| Compound | Symmetry | Functional | Remark | Result |
|---|---|---|---|---|
| Hg₄MgSe₄Te | Imm2 | LDA | doubtful: it includes the strain energy of another functional's geometry | ΔHf -0.33 eV/atom |
| delta-Pd₂Al₃ | - | SCAN | - | electronic density of states near the Fermi level (within about 0.2 eV) 0.214 states/eV per atom |
| Pt₄Pd₆LiNi intermetallic | I4/mmm | PBEsol | - | ΔHf -0.08 eV/atom |
| SrLaAg₂Ga₂ intermetallic | P-3m1 | vdW-DF-cx | - | electronic density of states near the Fermi level (within about 0.2 eV) 0.804 states/eV per atom |